Computed values

crystal; system; theory; remark; result
amorphous Ga-Zn oxide (Ga:Zn = 5:1); "O atom (bonded to 2 Ga and 1 Zn; 3.24 Å from the defect) at interstitial H (charge -1; as a hydroxyl; nearest metals Ga at 2.4 Å, Zn at 2.5 Å, Zn at 2.5 Å, Ga at 2.6 Å and Ga at 2.7 Å)"; DFT-r2SCAN; "such values missed their lab check; a learned potential made the glass; metals trap two of the electrons; includes a lasting rearrangement of the glass"; "nuclear quadrupole coupling constant C_Q of ¹⁷O 3.73 MHz; η (EFG) 0.86"
amorphous mixed oxide of indium, gallium and zinc in the atomic proportions 1:2:1; "O atom (bonded to 1 In, 2 Ga and 1 Zn; 3.62 Å from the defect) at interstitial H (charge -1; as a hydroxyl; nearest metals Ga at 2.5 Å, Ga at 2.5 Å, Ga at 2.8 Å, In at 2.8 Å and In at 3.0 Å)"; LAK on r2SCAN geometries; "such values missed their lab check; a learned potential made the glass; it may ionize in a larger cell; metals trap two of the electrons, and in HSE06 such forms are almost never as stable as charge +1; includes a lasting rearrangement of the glass"; nuclear quadrupole coupling constant C_Q of ¹⁷O 1.38 MHz